Calculated properties

crystal, space group, system, theory, remark, highest zone-center phonon frequency [cm⁻¹]
InNiF₆, R3̄, "+3% strain along [0001], no Poisson relaxation", PET-OMat-S (machine-learned potential), without LO-TO splitting, 608